First-principles data

formula  system  theory  remark  ²H QCC (C_Q) [MHz]  asymmetry parameter η of the electric field gradient tensor
amorphous In-Ga-Zn oxide (In:Ga:Zn = 4:2:3)  H atom (neighbours In at 1.88 Å (which has 5 O), Ga at 1.97 Å (4 O), Ga at 2.06 Å (4 O); nearest O at 2.43 and 2.44 Å) at interstitial H (charge -1; as H on metal; nearest metals In at 1.9 Å, Ga at 2.0 Å, Ga at 2.1 Å, Ga at 2.8 Å and Zn at 3.4 Å)  HSE06 on r2SCAN geometries  such values missed their lab check, which had only other elements; a learned potential made the glass; usually not the lowest form at this charge  -0.038  0.45
amorphous 5:1:3 indium-gallium-zinc oxide  H atom (neighbours In at 1.96 Å (which has 5 O), In at 1.99 Å (5 O); nearest O at 2.81 and 2.82 Å) at an O vacancy holding two H (charge +2; as one H on metal and a hydroxyl; the missing O was bonded to 2 In and 1 Zn; nearest metals In at 2.0 Å, In at 2.1 Å, Zn at 2.3 Å, In at 3.2 Å and Zn at 3.3 Å)  LAK on r2SCAN geometries  such values missed their lab check, which had only other elements; a learned potential made the glass  0.048  0.26
Ga2O3 (amorphous)  H atom (neighbours Ga at 1.62 Å (which has 4 O), Ga at 1.83 Å (4 O); nearest O at 2.58 and 2.58 Å) at an O vacancy holding two H (charge 0; as two H on metals; the missing O was bonded to 3 Ga; nearest metals Ga at 1.8 Å, Ga at 1.8 Å, Ga at 2.5 Å, Ga at 3.1 Å and Ga at 3.5 Å)  HSE06 on r2SCAN geometries  such values missed their lab check, which had only other elements; a learned potential made the glass  0.090  0.13
amorphous 3:2:1 indium-gallium-zinc oxide  H atom (of a hydroxyl; nearest O at 0.970 and 1.96 Å; its O has Zn at 2.06 Å (which has 5 O), Ga at 2.11 Å (5 O), In at 2.49 Å (6 O)) at interstitial H (charge -1; as a hydroxyl; nearest metals Zn at 2.5 Å, Ga at 2.5 Å, In at 2.7 Å, In at 2.8 Å and Ga at 3.0 Å)  r2SCAN  such values missed their lab check, which had only other elements; a learned potential made the glass; metals trap two of the electrons, and in HSE06 such forms are almost never as stable as charge +1  0.275  0.06
amorphous 2:1:1 indium-gallium-zinc oxide  H atom (of a hydroxyl; nearest O at 0.980 and 2.06 Å; its O has In at 2.16 Å (which has 5 O), In at 2.22 Å (6 O)) at interstitial H (charge +1; as a hydroxyl; nearest metals Zn at 2.5 Å, In at 2.6 Å, In at 2.7 Å, In at 2.9 Å and In at 3.2 Å)  LAK on r2SCAN geometries  such values missed their lab check, which had only other elements; a learned potential made the glass  0.255  0.03
amorphous In-Ga-Zn oxide (In:Ga:Zn = 10:1:1)  H atom (of a hydroxyl; nearest O at 0.982 and 1.83 Å; its O has In at 2.18 Å (which has 5 O), In at 2.19 Å (5 O)) at interstitial H (charge +1; as a hydroxyl; nearest metals In at 2.6 Å, In at 2.6 Å, In at 3.0 Å, In at 3.1 Å and In at 3.2 Å)  HSE06 on r2SCAN geometries  such values missed their lab check, which had only other elements; a learned potential made the glass; includes a lasting rearrangement of the glass  0.243  0.08
InGaZnO4 in a low-density amorphous state at 4.75 g/cm³  H atom (of a hydroxyl; nearest O at 0.964 and 3.01 Å; its O has Ga at 1.88 Å (which has 3 O), In at 2.21 Å (6 O)) at an O vacancy holding two H (charge +2; as one H on metal and a hydroxyl; the missing O was bonded to 1 In, 1 Ga and 1 Zn; nearest metals Ga at 1.8 Å, In at 2.1 Å, Zn at 2.6 Å, Ga at 3.1 Å and Zn at 3.8 Å)  HSE06 on r2SCAN geometries  such values missed their lab check, which had only other elements; a learned potential made the glass  0.307  0.08
amorphous 1:1:4 indium-gallium-zinc oxide  H atom (neighbours Zn at 1.70 Å (which has 3 O), In at 1.91 Å (5 O); nearest O at 2.50 and 2.69 Å) at interstitial H (charge -1; as H on metal; nearest metals Zn at 1.7 Å, In at 1.9 Å, Zn at 2.5 Å, In at 2.9 Å and Zn at 3.2 Å)  HSE06 on r2SCAN geometries  such values missed their lab check, which had only other elements; a learned potential made the glass; usually not the lowest form at this charge  0.075  0.06
amorphous Ga-Zn oxide (Ga:Zn = 2:1)  H atom (of a hydroxyl; nearest O at 0.984 and 1.91 Å; its O has Ga at 1.85 Å (which has 4 O), Ga at 1.97 Å (4 O)) at interstitial H (charge -1; as a hydroxyl; nearest metals Ga at 2.5 Å, Ga at 2.5 Å, Zn at 2.9 Å, Ga at 3.0 Å and Ga at 3.2 Å)  LAK on r2SCAN geometries  such values missed their lab check, which had only other elements; a learned potential made the glass; metals trap two of the electrons, and in HSE06 such forms are almost never as stable as charge +1; includes a lasting rearrangement of the glass  0.235  0.09
amorphous 1:1:2 indium-gallium-zinc oxide  H atom (of a hydroxyl; nearest O at 0.997 and 1.70 Å; its O has Zn at 1.96 Å (which has 3 O), Zn at 1.96 Å (4 O), In at 2.44 Å (6 O)) at an O vacancy holding two H (charge +2; as one H on metal and a hydroxyl; the missing O was bonded to 1 In and 3 Zn; nearest metals Zn at 2.0 Å, Zn at 2.0 Å, In at 2.1 Å, Zn at 2.4 Å and Zn at 3.6 Å)  HSE06 on r2SCAN geometries  such values missed their lab check, which had only other elements; a learned potential made the glass  0.202  0.02
amorphous 1:3:6 indium-gallium-zinc oxide  H atom (of a hydroxyl; nearest O at 1.013 and 1.61 Å; its O has Ga at 2.01 Å (which has 4 O), Zn at 2.07 Å (4 O), In at 2.27 Å (5 O)) at interstitial H (charge +1; as a hydroxyl; nearest metals Ga at 2.4 Å, In at 2.6 Å, In at 2.6 Å, Zn at 2.7 Å and Zn at 2.9 Å)  r2SCAN  such values missed their lab check, which had only other elements; a learned potential made the glass  0.163  0.02
amorphous 3:1:2 indium-gallium-zinc oxide  H atom (of a hydroxyl; nearest O at 0.992 and 1.72 Å; its O has Ga at 1.92 Å (which has 5 O), Zn at 2.07 Å (4 O), In at 2.52 Å (5 O)) at interstitial H (charge +1; as a hydroxyl; nearest metals Zn at 2.3 Å, Ga at 2.4 Å, Zn at 2.7 Å, In at 2.8 Å and Ga at 2.9 Å)  HSE06 on r2SCAN geometries  such values missed their lab check, which had only other elements; a learned potential made the glass  0.218  0.05